First-principles data

HSE06 at r2SCAN's lattice gives the N-Sn pair (N(i)–Sn(Hf)) in m-hafnium dioxide (charge +2, C1 symmetry, local vibrational mode: the 2nd highest of 2, an asymmetric O-N-O stretch) (remark: its lab check passed, but had no case like this) a harmonic wavenumber of 1038 cm-1. r2SCAN+rVV10 gives the band of the Si-Cl stretch of Cl bonded to Si (one mode per cell) at the reacting site after the step AsCl3(g) → AsCl2* + Cl* (at the two atoms of one dimer (bare Si and bare Si)) on otherwise Cl-covered Si(001)-2×1 (2.4 nm² cell) (remark: the product may have lower forms) a harmonic wavenumber of 547 cm-1. rev-vdW-DF2 gives the band of the Si-O stretch of OH bonded to Si (mixed with the bend of OH bonded to Si; motion of the slab's own bonds; the higher in wavenumber of 2 such; one mode per cell) at the reacting site after the step O-H* + HfCl4 → O-HfCl3* + HCl on a-SiO2 surface at a coverage of 4.1 OH/nm² (1.5 nm² supercell) (remark: such values missed their lab check in r2SCAN+rVV10; one small patch, and a learned potential made the glass; the product may have lower forms) a harmonic wavenumber of 1046 cm-1. ωB97X-D3(BJ) gives gaseous LuI3⁺ (doublet, cation of: lutetium triiodide) a harmonic wavenumber (mode 1 of 6 in ascending order) of 30 cm-1, a harmonic wavenumber (mode 2 of 6 in ascending order) of 32 cm-1, a harmonic wavenumber (mode 3 of 6 in ascending order) of 97 cm-1, a harmonic wavenumber (mode 4 of 6 in ascending order) of 162 cm-1, a harmonic wavenumber (mode 5 of 6 in ascending order) of 190 cm-1 and a harmonic wavenumber (mode 6 of 6 in ascending order) of 240 cm-1. ωB97X-D3(BJ) gives gaseous CoFCl2⁻ (quartet, anion of: dichlorofluorocobalt) a harmonic wavenumber (mode 1 of 6 in ascending order) of 95 cm-1, a harmonic wavenumber (mode 2 of 6 in ascending order) of 117 cm-1, a harmonic wavenumber (mode 3 of 6 in ascending order) of 126 cm-1, a harmonic wavenumber (mode 4 of 6 in ascending order) of 308 cm-1, a harmonic wavenumber (mode 5 of 6 in ascending order) of 356 cm-1 and a harmonic wavenumber (mode 6 of 6 in ascending order) of 553 cm-1. ωB97X-D3(BJ) predicts that gaseous SeO2Br⁺ (singlet, rearranged, cation of: bromodioxoselenium) has a harmonic wavenumber (mode 1 of 6 in ascending order) of 137 cm-1, a harmonic wavenumber (mode 2 of 6 in ascending order) of 201 cm-1, a harmonic wavenumber (mode 3 of 6 in ascending order) of 340 cm-1, a harmonic wavenumber (mode 4 of 6 in ascending order) of 581 cm-1, a harmonic wavenumber (mode 5 of 6 in ascending order) of 847 cm-1 and a harmonic wavenumber (mode 6 of 6 in ascending order) of 1138 cm-1. rev-vdW-DF2 gives the band of the rock of CH3 bonded to Si (mixed with the antisymmetric Si-C stretch of CH3 bonded to Si; the 3rd highest in wavenumber of 3 such; 2 modes per cell) at the reacting site after the step O-H* + SiMe3(NMe2) → O-SiMe3* + HNMe2 on OH-terminated 4H-SiC(0001) (one OH per surface Si atom) (1.0 nm² supercell) (remark: an idealized termination; the product may have lower forms) a harmonic wavenumber (intensity-weighted mean) of 655 cm-1. PBEsol gives the band of the Ru-N stretch of NH2 bonded to N and Ru (mixed with the skeletal bend at NH bonded to N and two Ru; one mode per cell) at the reacting site after the step N2H4 → NHNH2* + H* (N2H4 dissociates at a bond to H) on pristine Ru(0001) (1.0 nm² supercell) (remark: such values missed their lab check in r2SCAN+rVV10; the product may have lower forms) a harmonic wavenumber of 426 cm-1. rev-vdW-DF2 gives the band of the rock of NH2 bonded to Si (mixed with the bend of NH bonded to two Si; 7 modes per cell) at the reacting site before the step N-MoF5* + NH3 → N-MoF4(NH2)* + HF (earlier: MoF6 binds at N-H and loses F as HF; one surface proton had also moved) on β-Si3N4(0001) with 6.0 NH2 and 6.0 NH per nm² (1.5 nm² cell) (remark: such values missed their lab check in r2SCAN+rVV10; less sure, as it couples to atoms that were held) a harmonic wavenumber (intensity-weighted mean) of 824 cm-1. r²SCAN gives the H-Si pair (H(i)–Si(Zr)) in monoclinic zirconium oxide in No. 14 (charge -1, C1 symmetry, local vibrational mode: the 2nd highest of 6, a bend or wag of H across its bond to Si) (remark: its lab check passed, but had no case like this) a harmonic wavenumber of 976 cm-1, a harmonic wavenumber (³⁰Si in place of ²⁸Si at the defect's Si) of 973 cm-1 and a harmonic wavenumber (¹⁸O in place of ¹⁶O at an O 1.63 Å from the defect's Si) of 967 cm-1. ωB97X-D3(BJ) predicts that gaseous SrF2⁻ (doublet, anion of: strontium difluoride) has a harmonic wavenumber (mode 1 of 3 in ascending order) of 108 cm-1, a harmonic wavenumber (mode 2 of 3 in ascending order) of 404 cm-1 and a harmonic wavenumber (mode 3 of 3 in ascending order) of 406 cm-1. rev-vdW-DF2 gives the band of the symmetric N-H stretch of hydrogen-bonded NH2 bonded to Al (one mode per cell) at the reacting site after the step N-H* + Hf(NMe2)4 → N-Hf(NMe2)3* + HNMe2 on AlN(10-10) slab with a single H adsorbed on every top-layer N and a single NH2 on every top-layer Al (0.9 nm² supercell) (remark: the product may have lower forms) a harmonic wavenumber of 3316 cm-1. rev-vdW-DF2 predicts that the band of the Al-O stretch of OH bonded to two Al and Hf (mixed with the skeletal bend at Al bonded to six O; motion of the slab's own bonds; one mode per cell) at the reacting site after the step O-H* + HfI4 → O-HfI3* + HI on hydroxylated α-Al2O3(0001) surface with 15.3 bridging OH groups per nm² (1.4 nm² supercell) (remark: such values missed their lab check in r2SCAN+rVV10; the product may have lower forms; less sure, as it couples to atoms that were held) has a harmonic wavenumber of 618 cm-1. r²SCAN predicts that the C-C pair (C(i)–C(i)) in diamond (carbon) (charge +1, C2h symmetry, local vibrational mode: the 2nd highest of 5 found about its light atoms, shared by the defect's C and C) (remark: the defect has a further local mode, which wasn't calculated) has a harmonic wavenumber of 1968 cm-1 and a harmonic wavenumber (¹³C in place of ¹²C at both of the defect's C) of 1925 cm-1. rev-vdW-DF2 predicts that the band of the bend of OH bonded to Ga (one mode per cell) at the reacting site after the step H2O(g) → OH* + H* (at an adatom and the nearest rest atom (bare Ga and bare Ga)) on clean GaN(0001)-2×2 with Ga adatoms (1.0 nm² supercell) (remark: the product may have lower forms) has a harmonic wavenumber of 830 cm-1. ωB97X-D3(BJ) gives gaseous VF3⁻ (quartet, anion of: vanadium trifluoride) a harmonic wavenumber (mode 1 of 6 in ascending order) of 114 cm-1, a harmonic wavenumber (mode 2 of 6 in ascending order) of 146 cm-1, a harmonic wavenumber (mode 3 of 6 in ascending order) of 152 cm-1, a harmonic wavenumber (mode 4 of 6 in ascending order) of 495 cm-1, a harmonic wavenumber (mode 5 of 6 in ascending order) of 586 cm-1 and a harmonic wavenumber (mode 6 of 6 in ascending order) of 587 cm-1. PBEsol gives the band of the Ge-H stretch of GeH bonded to Ge and two Si (one mode per cell) at the reacting site before the step Si-H* + HfCl4 → Si-HfCl3* + HCl on Si0.5Ge0.5(100)-(2×1):H (one H bonded to each dimer atom) (1.2 nm² supercell) (remark: one random arrangement of the alloy) a harmonic wavenumber of 2008 cm-1. HSE06 at r2SCAN's lattice gives Si on As's site next to interstitial H in zinc-blende GaAs in F-43m (charge 0, nearly C3v symmetry, local vibrational mode: the 2nd highest of 6, an asymmetric Ga-Si-Ga stretch) a harmonic wavenumber (64-site cell, one k-point) of 419 cm-1. HSE06 at r2SCAN's lattice predicts that P on In's site in zinc-blende InP in F-43m (charge +2, Td symmetry, local vibrational mode: the highest of 2 found about its light atoms, 3-fold degenerate) (remark: further local modes may be missing) has a harmonic wavenumber (64-site cell, one k-point) of 402 cm-1. r2SCAN+rVV10 predicts that the band of the bend of GeH bonded to three Ge (4 modes per cell) at the reacting site after the step GeH4(g) → GeH3* + H* (at two bonded surface atoms (bare Ge and bare Ge)) on otherwise H-covered Ge(110) (1.4 nm² cell) (remark: the product may have lower forms) has a harmonic wavenumber (intensity-weighted mean) of 573 cm-1 and a harmonic wavenumber with D in place of H of 410 cm-1.